## CdGaAsS (R3m)
full matrix elements in PBEsol, on HSE06's bands results
μe from full e–ph matrix elements: 3300 cm2/V·s